DFT results

rev-vdW-DF2 run on H2 adsorbed on Ir(111) with an Cl precoverage of 7.8 nm⁻², in-plane cell area 1.03 nm² (remark: the search may have missed a lower arrangement of the layer; a rough estimate, and no saddle) finished: energy to press the molecule through the layer, relative to the gas = 0.23 eV
optB88-vdW//rev-vdW-DF2 run on Al(N(CH3)2)3 adsorbed on Al/Sc-terminated Al3Sc(111) precovered with 2.0 acac per nm², 2.03 nm² cell, acac: acetylacetonate (remark: a rough estimate, and no saddle; the path's top lies elsewhere) finished: energy to press the molecule through the layer, relative to the gas = 0.04 eV
optB88-vdW//rev-vdW-DF2 run on adsorbed Si2H6 on the silicon-terminated (111) surface of C54-phase TiSi2 already bearing 5.9 iodine adatoms per square nanometer, in-plane cell area 1.36 nm² (remark: the layer has a lower arrangement that the search missed; a rough estimate, and no saddle) finished: energy to press the molecule through the layer, relative to the gas = 0.05 eV